A surface Co atom (bonded to 9 Co; level with the surface's top heavy atom; one of 16 alike) of clean Co(0001) surface was studied in r2SCAN+rVV10, where its shortest bond length Co-Co equals 2.39 Å and its longest bond length Co-Co equals 2.47 Å.